FeCo4Ga3 (space group P4/mmm) by PET-OMat-S (machine-learned potential) → lowest optical phonon at the zone centre (negative if imaginary) 94.97 cm⁻¹
Ti2PtAl3 intermetallic (space group Cmmm), +3% shear, axes [100] and [010] by PET-OMat-S (machine-learned potential) → energy relative to the unstrained cell 4.025 meV/atom, shear stress 2.763 GPa